Calculated properties

In the lab, unstrained TiO2 (anatase, I41/amd) shows an electron mass of 1 m_e (single crystal). With LDA, we obtain for bronze-phase TiO₂ (-3% biaxial strain parallel to (001)) a conduction-band effective mass of 1.68 m₀.